DFT results

Task: estimate the N12 result for Fe_{Ni} (site 1 of 2) in Ni3Se4O10Cl2 (space group C2/m, No. 12) (16.7% Fe) (remark: not the ground state).
Answer: total spin magnetic moment of the cell 14 μB and largest single-site spin moment (m_max) 3.564 μB

Task: estimate the DFT-r2SCAN result for Nb4V3MoCr16 (space group P-43m, No. 215).
Answer: density ρ 7.698 g cm⁻³, average nearest-neighbor distance 2.528 angstrom, unit-cell parameter a 6.792 angstrom, V–neighbour distance averaged over the 16 closest atoms 2.842 angstrom and Mo–neighbour distance averaged over the 16 closest atoms 2.861 angstrom

Task: estimate the vdW-DF-C09 result for TaSnSe4 (space group C2/m, No. 12).
Answer: D(E) averaged from about 0.2 eV below to about 0.2 eV above EF 0.397 states/eV per atom

Q: What does DD-r²SCANH give for Ag3PSe4 (space group P-43n, No. 218)?
A: The theoretical maximum bandgap in the neighbourhood of the Fermi energy is 1.090 eV and the theoretical energy gap between occupied and unoccupied states is 1.090 eV.

Q: What does DFT-PBEsol give for MgCu2SiSe3Te(010) surface (space group Cm, No. 8) (4.1 Å film)?
A: The specific surface energy is 0.45 J/m^2.

Q: What does DFT-HSE06 give for K3AuSn4 (space group Pmmn, No. 59)?
A: The theoretical maximum bandgap in the neighbourhood of the Fermi energy is 0.809 eV and the theoretical energy gap between occupied and unoccupied states is 0.809 eV.

Task: estimate the DFT-r2SCAN result for TaNbAu (space group Ima2, No. 46).
Answer: density ρ 14.27 g cm⁻³, average nearest-neighbor distance 2.674 angstrom, unit-cell parameter a 5.176 angstrom, b 6.508 angstrom, c 6.506 angstrom and Nb–neighbour distance averaged over the 5 closest atoms 2.788 angstrom

Task: estimate the DFT-r2SCAN result for Sc2NbVO8 (space group Amm2, No. 38).
Answer: mean atomic volume 13.6 A^3/atom

Task: estimate the PET-OMat-S (machine-learned potential) result for V_{S}^{0} in CsScS2 (space group R-3m, No. 166) (28-atom cell, from the pure elements).
Answer: ΔEf 3.94 eV

Task: estimate the DFT-r2SCAN result for GaTaO4(110) surface (space group C2/m, No. 12) (7.2 Å film).
Answer: electron affinity χ 3.14 eV

Q: What does DFT-HSE06 give for Nb2IrCo3(10-10) surface (space group P63/mmc, No. 194) (8.2 Å film)?
A: The D(E) averaged from about 0.2 eV below to about 0.2 eV above EF is 0.655 states/eV per atom.

Task: estimate the rVV10 result for an ultrathin sheet of Zr2TaSe6 (space group C2/m, No. 12) (1 layer).
Answer: work function φ 5.11 eV